- Ca₂LaGaS₅ (space group Pnma): r2SCAN calculated band gap E<sub>g</sub> 2.1 eV